{"compound": "O vacancy near the interface of amorphous Al2O3 on bixbyite In2O3(001)", "system": "layer: amorphous Al2O3, distance from interface 2: 0.0 Å, bonded atoms: 2 Al + 2 In", "method": "DFT-HSE06", "remark": "one site in one model; one charge is only metastable; the defect moves or rebonds away from this site; includes a wider rearrangement of the stack; not converged with the cell's size; a lower structure may be missing; this method missed its lab check", "transition level above valence band of bixbyite In2O3 (+2/0) [eV]": 2.69, "transition level below conduction band of bixbyite In2O3 (+2/0) [eV]": -0.09, "transition level above valence band of amorphous Al2O3 (+2/0) [eV]": 2.22, "transition level below conduction band of amorphous Al2O3 (+2/0) [eV]": 3.21}